First-principles data

[r²SCAN] IrCo3Sb4Te4 in #146: largest normal-mode wavenumber at the simulation cell's Brillouin-zone center = 243.7 cm^-1, ΔH_mix relative to IrSbTe (P213) and CoSbTe (P213) = 6.040 meV per atom
[PET-OMat-S (machine-learned potential)] ZrRh3 in R-3m: largest normal-mode wavenumber at the simulation cell's Brillouin-zone center = 211.6 cm^-1
[HSE06] Cd3Zn2S2Te3 in #44: largest normal-mode wavenumber at the simulation cell's Brillouin-zone center = 288.0 cm^-1, ΔH_mix relative to Cd5S2Te3 (Imm2) and Zn5S2Te3 (Imm2) = -2.549 meV per atom
[PBEsol] InHF2 in C2/m: largest normal-mode wavenumber at the simulation cell's Brillouin-zone center = 1445 cm^-1
[HSE06] BaCa3BiTe2Br in Immm: largest normal-mode wavenumber at the simulation cell's Brillouin-zone center = 165.4 cm^-1, ΔH_mix relative to Ba4BiTe2Br (I4/mmm) and Ca4BiTe2Br (I4/mmm) = 39.48 meV per atom
[r²SCAN] Zn3CdTe4 in #25: largest normal-mode wavenumber at the simulation cell's Brillouin-zone center = 183.5 cm^-1
[MACE-MPA-0 (machine-learned potential)] WNb3 in #223: largest normal-mode wavenumber at the simulation cell's Brillouin-zone center = 276.1 cm^-1, ΔH_mix from the Pm-3n end members W and Nb = -87.28 meV per atom
[PET-OMat-S (machine-learned potential)] Ga2In4NPSb4 in #25: largest normal-mode wavenumber at the simulation cell's Brillouin-zone center = 455.1 cm^-1
[MACE-MPA-0 (machine-learned potential)] Ru2SrP2 in #69: largest normal-mode wavenumber at the simulation cell's Brillouin-zone center = 381.4 cm^-1
[MACE-MPA-0 (machine-learned potential)] Mo2Ru in Fd-3m: largest normal-mode wavenumber at the simulation cell's Brillouin-zone center = 215.0 cm^-1
[HSE06] CaSr3SO3 in #221: largest normal-mode wavenumber at the simulation cell's Brillouin-zone center = 358.2 cm^-1
[r²SCAN] WSrBa2O6 in #12: largest normal-mode wavenumber at the simulation cell's Brillouin-zone center = 812.5 cm^-1
[HSE06] Cs2HfCl4Br2 in I4/mmm: largest normal-mode wavenumber at the simulation cell's Brillouin-zone center = 307.8 cm^-1
[HSE06] strontium metatantalate (SrTa2O6) in #55: largest normal-mode wavenumber at the simulation cell's Brillouin-zone center = 888.0 cm^-1
[PBEsol] Sc2La4O9 in #8: largest normal-mode wavenumber at the simulation cell's Brillouin-zone center = 599.0 cm^-1
[r²SCAN] Ga2S2Te in #109: largest normal-mode wavenumber at the simulation cell's Brillouin-zone center = 384.4 cm^-1
[r²SCAN] Ba4SbP in Cmcm: largest normal-mode wavenumber at the simulation cell's Brillouin-zone center = 174.8 cm^-1
[HSE06] Li3TlKI5 in #8: largest normal-mode wavenumber at the simulation cell's Brillouin-zone center = 305.7 cm^-1, ΔH_mix relative to K2Li3I5 (C2/m) and Tl2Li3I5 (C2/m) = 0.114 meV per atom
[PET-OMat-S (machine-learned potential)] MgFe2O3 in C2/m, at 3 GPa (remark: not the ground state; doubtful): largest normal-mode wavenumber at the simulation cell's Brillouin-zone center = 522.2 cm^-1
[LDA+U] pyrite-type cobalt phosphosulfide: largest normal-mode wavenumber at the simulation cell's Brillouin-zone center = 491.1 cm^-1
[r2SCAN+D3(BJ)] ZrHfSSe2Te in #1: largest normal-mode wavenumber at the simulation cell's Brillouin-zone center = 295.0 cm^-1, ΔH_mix relative to Zr2SSe2Te (Pm) and Hf2SSe2Te (Pm) = 0.245 meV per atom
[HSE06] GaAl2InSc2N6 in #6: largest normal-mode wavenumber at the simulation cell's Brillouin-zone center = 727.8 cm^-1, ΔH_mix relative to Sc2InGa3N6 (Pm) and Sc2InAl3N6 (Pm) = 10.27 meV per atom
[PBEsol] lanthanum disulfide (LaS2) in #28: largest normal-mode wavenumber at the simulation cell's Brillouin-zone center = 316.7 cm^-1
[PBEsol] PdCaH4 in #71: largest normal-mode wavenumber at the simulation cell's Brillouin-zone center = 1934 cm^-1